First-principles data

| formula | symmetry | case | method | remark | result |
|---|---|---|---|---|---|
| amorphous In-Zn oxide (In:Zn = 1:2) | - | O atom (bonded to 4 Zn; 3.51 Å from the defect) at an O vacancy with one H 2.5 Å away (charge -1; as H on metal; the missing O was bonded to 1 In and 3 Zn; the metals nearest to the vacant site are In at 1.6 Å, Zn at 1.8 Å, Zn at 1.8 Å, Zn at 2.1 Å and In at 3.4 Å) | r2SCAN meta-GGA | such values missed their lab check; a learned potential made the glass; it may ionize in a larger cell; metals trap two of the electrons, and in HSE06 such forms are almost never as stable as charge +1 | electric quadrupole coupling constant C_Q of the O-17 nucleus -2.54 MHz; quadrupolar asymmetry 0.25 |
| TiN(111), with a full layer of NH in the places of the next N | - | I atom (no bond to the surface; accepting 3 H bonds from N; one of 2 alike) of reacted SiH2I2 (split into SiH2 (on N) and 2 × I (with no bond to the surface)), coverage 1.08 per nm² | RPBE ΔSCF on r²SCAN+rVV10 geometries | not checked against measurements; an idealized termination; other products may be lower; a charge-transfer final state, so the main line may lie higher | BE(I 3d5/2) + Φ(adsorbate-free surface) − BE(I 3d5/2, I bonded to Si in SiH$_{2}$I$_{2}$ gas) -6.37 eV |
| gas-phase protolysis WHCp2(OH) + H2O → WCp2(OH)2 + H2 | - | - | transition-state theory with Eckart tunneling on ωB97M-V//ωB97X-D3(BJ) | this method missed its lab check on rates | log10 k at 100 °C (high-pressure limit, k in cm³ molecule⁻¹ s⁻¹) -39.2; log10 k at 200 °C (high-pressure limit, k in cm³ molecule⁻¹ s⁻¹) -33.7; log10 k at 300 °C (high-pressure limit, k in cm³ molecule⁻¹ s⁻¹) -30.0; log10 k at 400 °C (high-pressure limit, k in cm³ molecule⁻¹ s⁻¹) -27.4 |
| bare bixbyite In2O3(111) | - | etch step *In + *OH + HF(g) → *In-F + H2O(g) (HF turning OH into H2O; once the site has reacted with 1 HF), 1.78 nm² cell | rev-vdW-DF2//r²SCAN+rVV10 | not checked against measurements; the barrier may be largely the molecule's release from another site | intrinsic activation barrier (referenced to the adsorbed reactants) 1.11 eV; relative TS energy (separated reactants = 0) 0.09 eV; E$_{a}$,rev (from adsorbed products) 0.50 eV |
| HfSiO$_{4}$ (hafnium(IV) silicate) | I4$_{1}$/amd | H$_\text{i}$-V$_\text{O}$ associate, charge -1, atom: Hf with 1 H at 1.92 Å and 7 O at 2.15 to 2.53 Å, 1.8 Å from the defect | r2SCAN meta-GGA | the vacancy's electrons may be shared out unevenly | ground-state Bader charge of Hf 2.50 e; defect-induced change in the Bader charge on hafnium -0.24 e |
| amorphous HfO$_{2}$ surface with 6.7 OH groups per nm² | - | band of the Hf-O stretch of OH bonded to Hf (mixed with the bend of OH bonded to Hf; 2 modes per cell) at the reacting site before the step O-H* + MoO2Cl2 → O-MoO2Cl* + HCl, A$_{cell}$ = 1.2 nm² | r²SCAN+rVV10 | such values missed their lab check in r2SCAN+rVV10; one small patch, and a learned potential made the glass | intensity-weighted band center in the harmonic approximation 568 cm⁻¹ |
| hexagonal gallium mononitride | - | Ga$_\text{i}$-B$_\text{Ga}$ associate, charge 0, Cs symmetry, local vibrational mode: the highest of 4, mainly a stretch of N-B | HSE06 at r²SCAN's lattice | - | harmonic frequency 1593 cm⁻¹ |
| AlP (aluminum monophosphide) | F-43m | pure shear stress on the (111) plane in the [-1-12] direction | r2SCAN meta-GGA | - | lowest Christoffel eigenvalue ρv² over all propagation directions at 21% shear strain 8.1 GPa |